First-principles data

At the r2SCAN+U level, NpCoF<sub>6</sub> [R-3m] shows a magnitude of the Co spin magnetic moment with spin-orbit coupling of 2.64 Bohr magnetons, a magnitude of the Np spin magnetic moment with spin-orbit coupling of 2.48 Bohr magnetons and a total spin magnetic moment with spin-orbit coupling of 5.87 μB per formula unit.
According to r2SCAN+U, Na2Mn(CO3)2 [R-3] has a spacing between the uppermost valence band and the next one of like spin of 0.07 eV.